Calculated properties

| compound | space group | theory | remark | enthalpy of formation [eV/atom] |
|---|---|---|---|---|
| As1 S5 Zr4 | C2/m | GGA-PBEsol | - | -1.54 |
| Cu1 Rb1 Te3 | C2/c | HSE | doubtful: it includes the strain energy of another functional's geometry | -0.42 |